Formula; System; Functional; Remark; Result
the asymmetric 43.2° grain boundary (5 -8 4)/(-10 -2 1) (Σ35) in L12 Al3Sc; -; RPBE; not checked against measurements; grain boundary energy per unit area 0.94 J m-2
Σ11 (332)[1-10] symmetric tilt grain boundary in diamond-cubic Ge; -; PBEsol; "not checked against measurements; may depend on the cell's size"; grain boundary energy per unit area 0.304 J m-2
asymmetric 41.0° grain boundary (1 -11 7)/(3 -3 1) (Σ57) in fcc Rh; -; RPBE; not checked against measurements; grain boundary energy per unit area 1.41 J m-2
Σ77 (8-23)[11-2] symmetric tilt grain boundary in bcc W; -; PBEsol; the same calculation in r2SCAN missed its lab check; grain boundary energy per unit area 2.719 J m-2
asymmetric 50.1° grain boundary (2 -3 0)/(-2 8 -7) (Σ39) in fcc Ir; -; RPBE; not checked against measurements; grain boundary energy per unit area 1.72 J m-2
Σ49 (853)[-111] symmetric tilt grain boundary in fcc Cu; -; r²SCAN; this method missed its lab check; "grain boundary energy per unit area 0.967 J m-2; excess volume per unit interface area 0.26 angstrom"
asymmetric 27.8° grain boundary (2 -8 7)/(-10 4 1) (Σ13) in fluorite AuAl2; -; r²SCAN; "not checked against measurements; may depend on the cell's size"; grain boundary energy per unit area 0.99 J m-2
the (21-34) twin boundary in hcp Ru; -; r²SCAN; this method missed its lab check; "grain boundary energy per unit area 2.017 J m-2; excess volume per unit interface area 0.31 angstrom"
the Σ25 (430)[001] symmetric tilt grain boundary in diamond-cubic Si; -; r²SCAN; "not checked against measurements; may depend on the cell's size"; "grain boundary energy per unit area 0.670 J m-2; interfacial excess volume per unit area -0.02 angstrom"
(10-12)[1-210] symmetric tilt grain boundary of hcp Re; -; r²SCAN; this method missed its lab check; "grain boundary energy per unit area 0.667 J m-2; excess volume per unit interface area -0.01 angstrom"
(332)[1-10] symmetric tilt grain boundary in MoSi2 with the C11b structure; -; PBEsol; not checked against measurements; grain boundary energy per unit area 1.829 J m-2
the Σ51 (551)[1-10] symmetric tilt grain boundary in CsCl-type RuAl; -; PBEsol; "not checked against measurements; may depend on the cell's size"; grain boundary energy per unit area 1.659 J m-2
Σ13 (510)[001] symmetric tilt grain boundary in C11b WSi2; -; PBEsol; not checked against measurements; grain boundary energy per unit area 1.721 J m-2
the Σ17 (530)[001] symmetric tilt grain boundary in fcc Ag; -; RPBE; the same calculation in r2SCAN missed its lab check; grain boundary energy per unit area 0.424 J m-2
Σ21 (541)[-111] symmetric tilt grain boundary in bcc Ta; -; PBEsol; "the same calculation in r2SCAN missed its lab check; may depend on the cell's size"; grain boundary energy per unit area 1.206 J m-2
Σ3 (55-4)/(-1-18) [1-10] asymmetric tilt grain boundary in aluminum, fcc phase; -; r²SCAN; this method missed its lab check; "grain boundary energy per unit area 0.505 J m-2; excess volume per unit interface area 0.30 angstrom"
Σ3(110)/(114)[1-10] asymmetric tilt boundary of body-centered cubic niobium; -; PBEsol; the same calculation in r2SCAN missed its lab check; grain boundary energy per unit area 1.141 J m-2
Σ55 (9-52)[11-2] symmetric tilt grain boundary in bcc Mo; -; RPBE; the same calculation in r2SCAN missed its lab check; grain boundary energy per unit area 1.986 J m-2
(40-41) twin plane in WC-type WC; -; PBEsol; "not checked against measurements; a lower structure may exist"; grain boundary energy per unit area 3.291 J m-2
Σ11 (113)[1-10] symmetric tilt grain boundary in rock-salt TiC; -; RPBE; not checked against measurements; grain boundary energy per unit area 1.155 J m-2
beta-Sn twin boundary with twin plane (433); -; r²SCAN; "this method missed its lab check; r2SCAN puts another bulk phase lower; a lower structure may exist; may depend on the cell's size; the boundary is a wide layer; sensitive to the k-points"; "grain boundary energy per unit area 0.246 J m-2; interfacial excess volume per unit area 0.28 angstrom"
the Σ3 (441)/(225)[1-10] asymmetric tilt grain boundary in CsCl-type IrAl; -; r²SCAN; not checked against measurements; "grain boundary energy per unit area 1.414 J m-2; excess volume per unit interface area 0.46 angstrom"
(11-26) twin boundary of WC-structured TaN; -; PBEsol; not checked against measurements; grain boundary energy per unit area 2.737 J m-2
(012) twin boundary in m-HfO2; -; r²SCAN; "not checked against measurements; a lower structure may exist; may depend on the cell's size; the boundary is a wide layer"; "grain boundary energy per unit area 1.584 J m-2; interfacial excess volume per unit area 0.61 angstrom"
(201) twin boundary in C54 TiSi2; lattice parameters ordered a < b < c; r²SCAN; not checked against measurements; "grain boundary energy per unit area 1.374 J m-2; excess volume per unit interface area 0.17 angstrom"
(21-33) twin boundary of WC-structured MoP; -; RPBE; not checked against measurements; grain boundary energy per unit area 1.399 J m-2
Σ3 (55-1)/(117)[1-10] asymmetric tilt grain boundary in CsCl-type NiAl; -; PBEsol; "not checked against measurements; a lower structure may exist"; grain boundary energy per unit area 0.682 J m-2
the Σ41 (540)[001] symmetric tilt grain boundary in CsCl-type RhAl; -; PBEsol; "not checked against measurements; a lower structure may exist"; grain boundary energy per unit area 1.302 J m-2